{"compound": "Al,V-codoped polar orthorhombic ZrO₂ (Pca2₁) with 3.12% Al and 3.12% V on the cation sites", "system": "fully relaxed, single Zr₃₀AlVO₆₄ SQS", "method": "DFT (LDA)", "mean static dielectric constant at fixed strain": 28.3, "static k value along the long a-axis at fixed strain": 25.0, "strain-clamped static dielectric constant εbb": 29.5, "static dielectric constant along the polar c axis at fixed strain": 30.3}
{"compound": "monoclinic P21/c HfO₂ with 3.12% Ca substitution on the cation sublattice and, on the O sublattice, 1.56% charge-compensating plus 1.56% uncompensated vacancies", "system": "fully relaxed, single Hf₃₁CaO₆₂ SQS", "method": "DFT (r2SCAN)", "remark": "not checked against measurements", "mean static dielectric constant at fixed strain": 17.6, "ε∞ (mean)": 4.65, "smallest eigenvalue of the static εr tensor at zero strain change": 14.7, "intermediate principal component of the static permittivity tensor (clamped)": 18.3, "largest principal low-frequency dielectric constant, clamped (fixed strain)": 19.7}
{"compound": "tetragonal (P42/nmc) ZrO2 with La on 9.38% of the cation sites and V on 9.38% of the cation sites", "system": "stress-free, one quasi-random Zr26La3V3O64 cell", "method": "r2SCAN+rVV10", "remark": "this method missed its lab check; the tetragonal cell is distorted, and is tetragonal only on average", "mean static dielectric constant at fixed strain": 34.8, "smallest eigenvalue of the static εr tensor at zero strain change": 25.2, "intermediate principal component of the static permittivity tensor (clamped)": 35.4, "largest principal low-frequency dielectric constant, clamped (fixed strain)": 43.8}
{"compound": "P42/nmc tetragonal HfO₂ containing 3.12% barium and 3.12% tungsten on the metal sites", "system": "fully relaxed, single Hf₃₀BaWO₆₄ SQS", "method": "r2SCAN+rVV10", "remark": "this method missed its lab check; the tetragonal cell is distorted, and is tetragonal only on average", "mean static dielectric constant at fixed strain": 35.6, "smallest eigenvalue of the static εr tensor at zero strain change": 20.4, "intermediate principal component of the static permittivity tensor (clamped)": 40.2, "largest principal low-frequency dielectric constant, clamped (fixed strain)": 46.1}
{"compound": "(Gd, F) co-doped anatase TiO₂ (1 Gd_Ti + 1 F_O in 16 f.u.)", "system": "most stable ordering found, relaxed to zero stress, space group Pm, a ≤ b in the parent anatase cell, single domain at 0 K, clamped lattice", "method": "DFT-PBEsol", "remark": "the same calculation in r2SCAN+rVV10 missed its lab check; functionals give different space groups; the cell is polar, so this may be a frozen ferroelectric's response", "average static dielectric constant": 51.3, "a-axis static dielectric constant": 57.2, "static κ along the b axis": 68.4, "total (ionic + electronic) dielectric constant in the c direction": 28.2}
{"compound": "P42/nmc tetragonal HfO₂ containing 6.25% yttrium and 3.12% molybdenum on the metal sites", "system": "fully relaxed, single Hf₂₉Y₂MoO₆₄ SQS", "method": "r2SCAN+rVV10", "remark": "this method missed its lab check; the cell is held, and may deform if free; functionals disagree widely", "mean static dielectric constant at fixed strain": 53.1, "smallest eigenvalue of the static εr tensor at zero strain change": 20.6, "intermediate principal component of the static permittivity tensor (clamped)": 56.7, "largest principal low-frequency dielectric constant, clamped (fixed strain)": 81.9}
{"compound": "monoclinic P21/c ZrO₂ co-doped with Ca (6.25%) and Ta (12.5%) on the cation sublattice", "system": "fully relaxed, single Zr₂₆Ta₄Ca₂O₆₄ SQS", "method": "DFT (LDA)", "mean static dielectric constant at fixed strain": 20.0, "smallest eigenvalue of the static εr tensor at zero strain change": 16.1, "intermediate principal component of the static permittivity tensor (clamped)": 20.8, "largest principal low-frequency dielectric constant, clamped (fixed strain)": 22.9}
{"compound": "anatase TiO2 with 4 Mg for Ti and 8 Sb for Ti in 12 formula units", "system": "lowest arrangement found, stress-free, space group Cm, the ideal anatase cell's axes a ≤ b, single domain at 0 K and fixed strain", "method": "DFT-PBEsol", "remark": "the same calculation in r2SCAN+rVV10 missed its lab check; the gap is narrow, which makes responses unsure", "average static dielectric constant": 9.60, "a-axis static dielectric constant": 10.3, "static κ along the b axis": 10.0, "total (ionic + electronic) dielectric constant in the c direction": 8.45}
{"compound": "monoclinic (P21/c) ZrO₂ with Y on 6.25% of cation sites and H on 3.12% of anion sites", "system": "fully relaxed, single Zr₃₀Y₂O₆₂H₂ SQS", "method": "hybrid DFT (HSE06)", "mean static dielectric constant at fixed strain": 18.8, "smallest eigenvalue of the static εr tensor at zero strain change": 16.0, "intermediate principal component of the static permittivity tensor (clamped)": 19.5, "largest principal low-frequency dielectric constant, clamped (fixed strain)": 20.8}
{"compound": "Zn-doped rutile TiO₂ (1 Zn on Ti sites and 1 on interstitial sites per 16 f.u.)", "system": "most stable configuration found, fully relaxed cell, monoclinic Cm, parent rutile axes with a ≤ b, monodomain, constant strain, T = 0 K", "method": "DFT (LDA)", "remark": "the same calculation in r2SCAN+rVV10 missed its lab check; the rutile cell can't hold a distortion that may lower it; undoped rutile TiO2 comes out much too soft", "average static dielectric constant": 116, "a-axis static dielectric constant": 94.8, "static κ along the b axis": 103, "total (ionic + electronic) dielectric constant in the c direction": 151}
{"compound": "monoclinic (P21/c) HfO2 with La on 3.12% of the cation sites and H on 1.56% of the anion sites", "system": "stress-free, one quasi-random Hf31LaO63H cell", "method": "hybrid DFT (HSE06)", "mean static dielectric constant at fixed strain": 17.3, "smallest eigenvalue of the static εr tensor at zero strain change": 14.6, "intermediate principal component of the static permittivity tensor (clamped)": 17.9, "largest principal low-frequency dielectric constant, clamped (fixed strain)": 19.4}
{"compound": "anatase TiO₂:Ga,Sb (1 Ga and 1 Sb at Ti sites, 16-formula-unit cell)", "system": "most stable ordering found, relaxed to zero stress, space group Pm, a ≤ b in the parent anatase cell, single domain at 0 K, clamped lattice", "method": "DFT (LDA)", "remark": "the same calculation in r2SCAN+rVV10 missed its lab check", "average static dielectric constant": 38.4, "a-axis static dielectric constant": 45.8, "static κ along the b axis": 45.5, "total (ionic + electronic) dielectric constant in the c direction": 23.8}
{"compound": "rocksalt BaO with 1 Ba replaced by Ca in a supercell of 16 formula units", "system": "R3m symmetry, cell clamped at its zero-stress size and shape, pseudocubic a ≤ b ≤ c, single domain, T = 0 K", "method": "DFT-PBEsol", "remark": "the same calculation in r2SCAN+rVV10 missed its lab check; the cell is polar, so this may be a frozen ferroelectric's response", "average static dielectric constant": 63.4, "a-axis static dielectric constant": 63.4, "static κ along the b axis": 63.4, "total (ionic + electronic) dielectric constant in the c direction": 63.4}
{"compound": "HfO₂:S in the polar Pca21 orthorhombic phase, 3.12% anion-site substitution", "system": "no external stress, supercell composition Hf₃₂O₆₂S₂", "method": "hybrid DFT (HSE06)", "mean static dielectric constant at fixed strain": 21.7, "static k value along the long a-axis at fixed strain": 19.5, "strain-clamped static dielectric constant εbb": 23.1, "static dielectric constant along the polar c axis at fixed strain": 22.6}
{"compound": "Mg-substituted m-phase Hf₀.₇₅Zr₀.₂₅O₂ (P21/c) with a Mg cation fraction of 6.25% and a compensating O-vacancy fraction of 3.12%", "system": "fully relaxed, single Hf₂₃Zr₇Mg₂O₆₂ SQS", "method": "DFT-PBEsol", "mean static dielectric constant at fixed strain": 17.9, "smallest eigenvalue of the static εr tensor at zero strain change": 15.5, "intermediate principal component of the static permittivity tensor (clamped)": 18.6, "largest principal low-frequency dielectric constant, clamped (fixed strain)": 19.7}
{"compound": "rutile-phase TiO₂ containing 1 B in place of Ti and 1 F in place of O per 16 formula units", "system": "lowest-energy configuration found, relaxed to zero stress, space group P1, ideal rutile axes with a ≤ b, single domain at 0 K and constant strain", "method": "DFT (LDA)", "remark": "the same calculation in r2SCAN+rVV10 missed its lab check; the rutile cell can't hold a distortion that may lower it; the cell is polar, so this may be a frozen ferroelectric's response; undoped rutile TiO2 comes out much too soft", "average static dielectric constant": 113, "a-axis static dielectric constant": 93.0, "static κ along the b axis": 98.8, "total (ionic + electronic) dielectric constant in the c direction": 147}